First-principles data

When the etch step CH3Cl(g) → CH3 (on 1 O) + Cl (on 2 Hf) (CH3Cl breaking its C-Cl bond) on bare monoclinic HfO2(001) (1.06 nm² cell) is calculated with r²SCAN+rVV10 (remark: the surface is metastable, as it has a lower form), the Cl-C distance at the transition state (a bond that the reaction breaks) is 2.46 Å and the lower bound on the transition state's imaginary frequency is 528 cm-1.
We ran r²SCAN+rVV10 on the etch step CH3Cl(g) → CH3 (on 1 O) + Cl (on 1 Zr) (CH3Cl breaking its C-Cl bond) on bare monoclinic ZrO2(-111) (1.33 nm² cell) and found that its Cl-C distance at the transition state (a bond that the reaction breaks) is 2.32 Å and its lower bound on the transition state's imaginary frequency is 535 cm-1.
When the etch step CH3Cl(g) → CH3 (on 1 O) + Cl (on 2 Zn) (CH3Cl breaking its C-Cl bond) on clean w-ZnO(10-10) (cell area 1.34 nm²) is calculated with r²SCAN+rVV10, the Cl-C distance at the transition state (a bond that the reaction breaks) is 2.27 Å and the lower bound on the transition state's imaginary frequency is 495 cm-1.
We ran r²SCAN+rVV10 on the etch step CH3Cl(g) → CH3 (on 1 O) + Cl (on 1 Al) (CH3Cl breaking its C-Cl bond) on clean (0001)-oriented α-Al<sub>2</sub>O<sub>3</sub> slab (1.37 nm² supercell) and found that its Cl-C distance at the transition state (a bond that the reaction breaks) is 2.37 Å and its lower bound on the transition state's imaginary frequency is 480 cm-1.